Calculated properties

CaH4ZnO4, atomically thin sheet by r2SCAN => E_vac − E_VBM 4.6 eV
WMoO6, atomically thin sheet by LDA (remark: doubtful) => E_vac − E_VBM 8.5 eV
SiP, atomically thin sheet by HSE06@PBE => E_vac − E_VBM 6.2 eV
ZrSnS4, atomically thin sheet by PBEsol => E_vac − E_VBM 6.4 eV
MoSSe, sheet, +2% biaxial strain in its plane by PBE0@PBE (remark: doubtful) => E_vac − E_VBM 5.8 eV
MoTe2, sheet, +3% uniaxial strain in its plane, at right angles to a shortest lattice vector by LDA => E_vac − E_VBM 5.2 eV
GeBiSbS4, atomically thin sheet, both in-plane lattice constants changed by +1% by LDA (remark: doubtful) => E_vac − E_VBM 5.8 eV
Sn3GeS8, atomically thin sheet, uniaxial ε = +3% along the shortest lattice translation by HSE06 (remark: doubtful: the step to a band edge, which was taken from another method's bands, may not hold here) => E_vac − E_VBM 7.3 eV
ZrTe2, atomically thin sheet by PBEsol => E_vac − E_VBM 5.5 eV
PbSnO2, atomically thin sheet, uniaxial ε = +0.75% along the shortest lattice translation by LDA (remark: doubtful) => E_vac − E_VBM 5.7 eV
ScGeSbTe4, atomically thin sheet by HSE06 (remark: doubtful: the step to a band edge, which was taken from another method's bands, may not hold here) => E_vac − E_VBM 5.0 eV
BiSbSe3, atomically thin sheet by PBE0@PBE (remark: doubtful) => E_vac − E_VBM 6.3 eV
Ga2Te2ClI, atomically thin sheet, both in-plane lattice constants changed by +1.5% by HSE03 (remark: doubtful) => E_vac − E_VBM 6.6 eV
SnS2, atomically thin sheet, both in-plane lattice constants changed by +3% by PBE+D3(BJ) => E_vac − E_VBM 7.0 eV
TiSe2, atomically thin sheet by PBEsol => E_vac − E_VBM 6.1 eV
Al2TeSe, atomically thin sheet, both in-plane lattice constants changed by +1% by PBE0@PBE (remark: doubtful) => E_vac − E_VBM 6.3 eV
MgAl2H8, atomically thin sheet, both in-plane lattice constants changed by +1% by r2SCAN => E_vac − E_VBM 8.2 eV
CdSe, sheet by LDA (remark: doubtful) => E_vac − E_VBM 5.4 eV
ZrTiS2Se2, atomically thin sheet by PBE => E_vac − E_VBM 5.5 eV
ScTeCl, atomically thin sheet by PBE => E_vac − E_VBM 7.0 eV
ZrSn3S8, sheet by LDA => E_vac − E_VBM 6.8 eV
ZrPtS2Se2, atomically thin sheet by TPSS (remark: doubtful) => E_vac − E_VBM 5.4 eV
ScBCO, atomically thin sheet, using the GaBCO cell parameters by r2SCAN (remark: doubtful) => E_vac − E_VBM 4.9 eV
Zr2Se3S, atomically thin sheet, using the Pt2Se3S cell parameters by PBE => E_vac − E_VBM 5.5 eV